Computed values

tetragonal Sr2ZnN2 [I4/mmm, No. 139], (001)-plane biaxial strain: +1.5% by PBEsol (remark: without LO-TO splitting) => highest Γ-point phonon frequency 667 cm^-1